| Crystal | Case | Theory | Remark | Quadrupole coupling C_Q of ¹⁷O [MHz] |
|---|---|---|---|---|
| amorphous InGaZnO4 of low density (5.24 g/cm³) | O atom (bonded to 3 In and 1 Zn; 3.37 Å from the defect) at an O vacancy holding one H (charge -1; as H on metal; the missing O was bonded to 2 In and 1 Zn; nearest metals In at 1.6 Å, In at 1.8 Å, Zn at 2.2 Å, Zn at 2.6 Å and In at 3.4 Å) | LAK on r2SCAN geometries | such values missed their lab check; a learned potential made the glass; metals trap two of the electrons, and in HSE06 such forms are almost never as stable as charge +1; the sign means little, as η is near 1 | -3.28 |